DFT results

According to r2SCAN+rVV10, an O atom (in O2S; bonded to S, and to Cu of the surface; one of 2 alike) of reacted SO2Cl2 (split into O2S (on Cu) and 2 × Cl (on Cu)) on bare (111)-oriented copper surface (coverage 1.14 per nm²) (remark: other products may be lower) has a bond length O-S of 1.50 Å, a bond length O-Cu (to the surface) of 2.02 Å and a height above the adsorbate-free surface's top heavy atom of 2.1 Å.